When a Zn atom (bonded to 4 O; 2.76 Å from the defect) at interstitial H (charge -1; as a hydroxyl; nearest metals Ga at 2.6 Å, Ga at 2.7 Å, Zn at 2.8 Å, In at 2.9 Å and In at 3.0 Å) in reduced-density amorphous InGaZnO₄ (ρ = 5.53 g cm⁻³) is calculated with r²SCAN (remark: such values missed their lab check; a learned potential made the glass; metals trap two of the electrons, and in HSE06 such forms are almost never as stable as charge +1; includes a lasting rearrangement of the glass), the quadrupole coupling C_Q of ⁶⁷Zn is -24.8 MHz and the field-gradient asymmetry η is 0.51.